We ran PBE0-D3(BJ) on the gas-phase reaction Pd(MeCp)(allyl) → Pd(MeCp) + allyl and found that its shortest Pd-C distance to the leaving ligand in the reactant is 2.066 Å, its longest Pd-C distance to the leaving ligand in the reactant is 2.122 Å, its total Wiberg-Mayer bond order to the leaving ligand is 1.32, its Bader charge on the leaving ligand in the reactant is -0.08 e and its electronic dissociation energy to unrelaxed fragments is 357 kJ/mol.